First-principles data

Y4Al2O9 in P2_1/c
functional: HSE06 hybrid DFT
theoretical Eg (direct): 6.10 eV